First-principles data

## SnGe13 [P1], As substituting for Ge (site 12 of 13), 1 in 26
HSE06 results
N(E) within ~0.4 eV of EF: 0.158 states/eV per atom

## Zr2AuZn [I4/mmm], In substituting for Zn, 1 in 8
r2SCAN+rVV10 results
N(E) within ~0.4 eV of EF: 0.897 states/eV per atom

## Zr2V3Al [R-3m], Mo substituting for Zr, 12.5% Mo
PBEsol results
N(E) within ~0.4 eV of EF: 1.377 states/eV per atom

## LaYMn4Si4 [P4/mmm, No. 123], neutral Mn_Si center (4-fold site), 30-atom host supercell
r²SCAN results
remark: doubtful
N(E) within ~0.4 eV of EF: 0.669 states/eV per atom
spin polarisation of the electronic states near the Fermi level: -26.86 %
total spin magnetic moment of the cell: 25.35 μB
maximum local spin moment: 3.611 μB

## Mn3ZnC2 [P63/mmc, No. 194], neutral V_Mn center (3-fold site), 48-atom host supercell
PBEsol results
N(E) within ~0.4 eV of EF: 0.582 states/eV per atom
spin polarisation of the electronic states near the Fermi level: -10.05 %
total spin magnetic moment of the cell: 38.67 μB
maximum local spin moment: 1.938 μB

## V6IrAu [Pm-3, No. 200], neutral Au_V center, 32-atom host supercell
rev-vdW-DF2 results
N(E) within ~0.4 eV of EF: 1.052 states/eV per atom

## CaCoC [P4/nmm, No. 129]
r²SCAN results
N(E) within ~0.4 eV of EF: 0.392 states/eV per atom

## YB6 [Pm-3m], Bi substituting for Y, 1 in 8
HSE06 results
N(E) within ~0.4 eV of EF: 0.161 states/eV per atom

## Hf2Cu3Ga [Fmmm, No. 69], neutral Ga_Hf center (next to 10 Cu, 2 Ga and 2 Hf), 36-atom host supercell
PBEsol results
N(E) within ~0.4 eV of EF: 0.615 states/eV per atom

## ordered Hf0.5Ti1.5Ga [Pmc21, No. 26]
HSE06 results
N(E) within ~0.4 eV of EF: 0.630 states/eV per atom

## Mo2IrRh5 [Amm2], neutral Rh vacancy (site 3 of 3), 32-atom cell
r2SCAN+SOC results
N(E) within ~0.4 eV of EF: 0.752 states/eV per atom

## W6Si3CN2 [P2, No. 3]
rev-vdW-DF2 results
N(E) within ~0.4 eV of EF: 0.412 states/eV per atom